Q: What does r2SCAN meta-GGA give for Ba2InPuO6 [P-1]?
A: The formation energy from the elements is -2.9 eV/atom.

Task: estimate the r2SCAN meta-GGA result for Al3Pu(BO3)4 [C2].
Answer: formation energy from the elements -3.0 eV/atom

Q: What does r2SCAN meta-GGA give for CaLaMg2Ag4 [R-3m]?
A: The formation energy from the elements is -0.2 eV/atom.

Q: What does r2SCAN+rVV10 give for C11H14N2OS [P-1]?
A: The formation energy from the elements is -0.2 eV/atom.

Q: What does r2SCAN meta-GGA give for Fr2LiIr(CN)6 [Fm-3m]?
A: The formation energy from the elements is -0.3 eV/atom.

Task: estimate the r2SCAN meta-GGA result for LaRh2IrB [P4/mmm].
Answer: formation energy from the elements -0.7 eV/atom

Q: What does r2SCAN meta-GGA give for LiSrGdS3 [C2/m]?
A: The formation energy from the elements is -2.2 eV/atom.

Task: estimate the r2SCAN+rVV10 result for NaTl2SrBr5 [Cmc21].
Answer: formation energy from the elements -1.6 eV/atom